First-principles data

With r2SCAN-D4//ωB97X-D3(BJ), we obtain for the gas-phase dissociation WOCl4(OMe2) → WCl4(OMe2) + O (remark: not checked against measurements) a dissociation energy at 0 K of 6.29 eV. With CCSD(T)//ωB97X-D3(BJ), we obtain for the gas-phase dissociation THF → C4H7O (SMILES [CH]1CCCO1) + H (parent molecule: tetrahydrofuran) (remark: not checked against measurements) a dissociation energy at 0 K of 3.96 eV. With ωB97M-V//ωB97X-D3(BJ), we obtain for the gas-phase dissociation HfF3Cl → HfF3 + Cl (remark: not checked against measurements) a dissociation energy at 0 K of 5.33 eV. Calculations on the gas-phase dissociation SnCpCl3 → SnCpCl2 + Cl with PBE0-D3(BJ)//ωB97X-D3(BJ) (remark: not checked against measurements) yield a dissociation energy at 0 K of 3.53 eV. Calculations on the gas-phase dissociation Fe(CO)3(CNMe) → Fe(CO)3 + CNMe (CNMe: methyl isocyanide) with ωB97M-V//ωB97X-D3(BJ) (remark: not checked against measurements; a ground state's spin is unsure) yield a dissociation energy at 0 K of 1.53 eV. Calculations on the gas-phase dissociation SiMe(NH2) → SiMe + NH2 with CCSD(T)//ωB97X-D3(BJ) (remark: not checked against measurements) yield a dissociation energy at 0 K of 4.50 eV. Calculations on the gas-phase dissociation InCl3(AsH3) → InCl2(AsH3) + Cl with CCSD(T)//ωB97X-D3(BJ) (remark: not checked against measurements) yield a dissociation energy at 0 K of 3.91 eV. Calculations on the gas-phase dissociation AlMe(tBu) → AlMe + tBu with r2SCAN-D4//ωB97X-D3(BJ) (remark: not checked against measurements) yield a dissociation energy at 0 K of 1.37 eV.